Computed values

formula; case; functional; remark; fragmentation energy at 0 K [eV]
gas-phase dissociation FeH2(CO)⁺ (rearranged) → FeH2⁺ (rearranged) + CO; -; ωB97M-V//ωB97X-D3(BJ); "not checked against measurements; unsure, as CCSD(T) disagrees"; 1.51
gas-phase dissociation NsBu2⁻ → CH3CH2CH(CH3)N⁻ + CH3CHCH2CH3; parent molecule: di-sec-butylaminyl radical; ωB97M-V//ωB97X-D3(BJ); not checked against measurements; 3.66
the gas-phase dissociation SnMeBr2⁻ → SnBr2⁻ + CH3; -; ωB97M-V//ωB97X-D3(BJ); not checked against measurements; 2.48
the gas-phase dissociation VOCl3⁺ → VOCl2⁺ + Cl; -; ωB97M-V//ωB97X-D3(BJ); not checked against measurements; 1.59
the gas-phase dissociation As(NMe2)⁻ → As⁻ + NMe2; -; ωB97M-V//ωB97X-D3(BJ); not checked against measurements; 2.25
gas-phase dissociation Rh(allyl)(CO)⁺ → Rh(allyl)⁺ + CO; -; ωB97M-V//ωB97X-D3(BJ); not checked against measurements; 1.38
gas-phase dissociation CF3OCF=CF2⁺ → CF3O⁺ (much stretched) + C2F3; parent molecule: perfluoro(methyl vinyl ether); ωB97M-V//ωB97X-D3(BJ); "not checked against measurements; DFT may falsely share the charge between the ion's pieces"; 8.18
the gas-phase dissociation MoCp(CO)2(NO)⁺ → Mo(CO)2(NO) + Cp⁺; -; ωB97M-V//ωB97X-D3(BJ); "not checked against measurements; the double hybrid and the other functionals disagree"; 6.05
gas-phase dissociation Mo(C4H6)(CO)4⁻ (rearranged) → Mo(C4H6)(CO)3⁻ + CO; ligand: butadiene; ωB97M-V//ωB97X-D3(BJ); not checked against measurements; 0.39
gas-phase dissociation GaH3(SMe2)⁺ (in loosely held pieces) → GaH3 + Me2S⁺; -; ωB97M-V//ωB97X-D3(BJ); "not checked against measurements; DFT may falsely share the charge between the ion's pieces"; 0.63
Pt(CO)2 + CO⁺ product channel in the gas-phase dissociation of Pt(CO)3⁺; -; ωB97M-V//ωB97X-D3(BJ); not checked against measurements; 6.73
gas-phase dissociation IrMeF2⁻ → IrMeF + F⁻; -; ωB97M-V//ωB97X-D3(BJ); "not checked against measurements; a ground state's spin is unsure"; 3.43
gas-phase fragmentation of the ReO2(NH2)⁻ anion to ReO2⁻ and neutral NH2; -; ωB97M-V//ωB97X-D3(BJ); not checked against measurements; 3.73
gas-phase dissociation CHF2OCH3⁻ (in loosely held pieces) → CHF2O + CH3⁻; parent molecule: difluoromethyl methyl ether; ωB97M-V//ωB97X-D3(BJ); "not checked against measurements; the ion is at best metastable"; 3.78
gas-phase dissociation TiEtCl2⁻ (rearranged) → TiEtCl + Cl⁻; -; ωB97M-V//ωB97X-D3(BJ); not checked against measurements; 2.71
gas-phase dissociation MoMe⁻ → Mo⁻ + CH3; -; ωB97M-V//ωB97X-D3(BJ); not checked against measurements; 2.04
AlH3 + PH3⁺ product channel in the gas-phase dissociation of AlH3(PH3)⁺; -; ωB97M-V//ωB97X-D3(BJ); not checked against measurements; 1.28
gas-phase dissociation SiH(NMe2)⁻ → SiH⁻ + NMe2; -; ωB97M-V//ωB97X-D3(BJ); "not checked against measurements; more diffuse functions might bind the anion more; the ion is at best metastable"; 2.96
the gas-phase dissociation SnMe3(NC4H8)⁺ → SnMe3 + NC4H8⁺ (rearranged); ligand: pyrrolidino; ωB97M-V//ωB97X-D3(BJ); not checked against measurements; 1.12
gas-phase dissociation Hf(OMe)⁺ → Hf + OCH3⁺ (rearranged); -; ωB97M-V//ωB97X-D3(BJ); "not checked against measurements; an atom's spin-orbit lowering may be too small"; 6.21
gas-phase fragmentation of the AlCl(OSiH3)⁻ anion to AlCl⁻ and neutral SiH3O; -; ωB97M-V//ωB97X-D3(BJ); not checked against measurements; 5.71
gas-phase fragmentation of the ZrCl3(NSi2H6)⁻ anion to ZrCl3⁻ and neutral NSi2H6; -; ωB97M-V//ωB97X-D3(BJ); "not checked against measurements; a ground state's spin is unsure"; 4.63
gas-phase dissociation Hf(NMe2)2⁺ → Hf(NMe2) + NMe2⁺; -; ωB97M-V//ωB97X-D3(BJ); "not checked against measurements; a ground state's spin is unsure; the ion is taken intact, though it has a lower isomer"; 6.84
gas-phase dissociation NHEt⁻ → C2H5⁻ + NH; parent molecule: ethylaminyl radical; ωB97M-V//ωB97X-D3(BJ); not checked against measurements; 4.13
gas-phase dissociation HNEt2⁺ → CH3CH2NHCH2CH2⁺ (rearranged) + H; parent molecule: diethylamine; ωB97M-V//ωB97X-D3(BJ); not checked against measurements; 1.07
TaF4 + NCO⁺ product channel in the gas-phase dissociation of TaF4(NCO)⁺; -; ωB97M-V//ωB97X-D3(BJ); not checked against measurements; 5.35
the gas-phase dissociation TiCl2(NH2)2⁺ → TiCl2(NH2)⁺ + NH2; -; ωB97M-V//ωB97X-D3(BJ); not checked against measurements; 2.33
MoF + NH2⁺ product channel in the gas-phase dissociation of MoF(NH2)⁺; -; ωB97M-V//ωB97X-D3(BJ); not checked against measurements; 6.89
the gas-phase dissociation SnMe(SiH3)⁻ → SnMe⁻ + SiH3; -; ωB97M-V//ωB97X-D3(BJ); not checked against measurements; 2.72
gas-phase dissociation BMe2(SMe)⁺ → BMe2 + SMe⁺; -; ωB97M-V//ωB97X-D3(BJ); not checked against measurements; 4.84
gas-phase dissociation RuEt(CO)⁺ (rearranged) → Ru(CO) + C2H5⁺; -; ωB97M-V//ωB97X-D3(BJ); "not checked against measurements; a ground state's spin is unsure"; 3.47
the gas-phase dissociation MoSF⁺ → MoF + S⁺; -; ωB97M-V//ωB97X-D3(BJ); not checked against measurements; 6.40